Crystal & Symmetry & Case & Method & Average DOS within approximately ±0.4 eV of the Fermi level [states/eV per atom] \\
\hline
La12Sn3Al & P4/mmm & on the lattice of La12Zn3Al & r²SCAN & 1.114 \\